Computed values

| Formula | Space group | Case | Method | Remark | Result | experimental value |
|---|---|---|---|---|---|---|
| InAlO3 | R3c | +4.5% biaxial strain in the (0001) plane | PBE+D3 | doubtful | direction-averaged hole mass mh (harmonic mean) 2.359 mₑ | - |
| MnAs2O6 | P-31m | - | hybrid DFT (HSE06) | - | calculated energy gap 2.70 eV | - |
| InS | - | atomically thin sheet, +0.8% biaxial strain in its plane | DFT (PBEsol) | - | VBM depth below vacuum 6.37 eV | - |
| m-HfO2 | - | - | DFT-LDA | - | calculated energy gap 3.88 eV | band gap = 5.7 eV (monoclinic) |
| SbNiO3 | P4mm | - | r²SCAN+rVV10 | - | electronic density of states near the Fermi level (within about 0.4 eV) 0.335 states/eV per atom | - |
| GdInO3 | C2/m | - | DFT (PBE) | - | maximum atom-resolved spin moment 6.772 μB | - |
| Sc5GaN6 | P3m1 | on the lattice of In5GaN6 | MACE-MPA-0+D3(BJ) (machine-learned potential) | - | single-crystal elastic constant C44 45.74 GPa; Poisson's ratio from the Hill-averaged bulk and shear moduli 0.274; isotropic aggregate VP 6.555 km s⁻¹; transverse sound velocity vt of the polycrystalline aggregate 3.656 km s⁻¹; θD^el 490.3 K | - |
| Sn3Si | P-4m2 | -1.5% biaxial strain in the (100) plane | DFT-LDA | - | volume per atom 29.1 Å3/atom | - |
| SiAl5 | C2/m | on the lattice of GaAl5 | DFT (PBEsol) | - | average nearest-neighbour interatomic distance 2.786 Å; average of the 12 shortest interatomic distances from the Si site 2.840 Å | - |
| Ta2WReS8 | Pmm2 | +2% biaxial strain in the (010) plane | PBE+D3(BJ) | - | volume per atom 18.5 Å3/atom | - |
| MgZnO2 | P3m1 | P3m1 order with 17% unlike pairs | rigid-ion Morse (force field) | - | energy measured from that of the P3m1 ordering with an unlike-pair fraction of 33% 0.169 meV per atom | - |
| forsterite (Mg2SiO4) | Pnma | at 4.5 GPa | DFT (PBEsol) | - | minimum optical phonon frequency ω_min at the Γ point (imaginary modes negative) 105.0 1/cm; ε∞ (isotropic average) 2.872; zero-frequency electronic refractive index (directional average) 1.695 | Mg2SiO4 (forsterite, Pnma) at ambient pressure: refractive index = 1.63 (at 589 nm, single listed value) |
| Ga4SbP3As2 | Cm | +1% biaxial strain in the (001) plane | DFT (PBEsol) | - | volume per atom 22.9 Å3/atom | - |
| Ca3S2Se | P-6m2 | - | DFT-LDA | - | direction-averaged hole mass mh (harmonic mean) 0.664 mₑ | - |
| SnGeTe2 | Pmn21 | -1.5% biaxial strain in the (010) plane | rVV10 | doubtful | electronic density of states near the Fermi level (within about 0.2 eV) 0.045 states/eV per atom | - |
| SrCo2ZrO6 | P4/mmm | - | optB88-vdW | - | volume per atom 10.4 Å3/atom | - |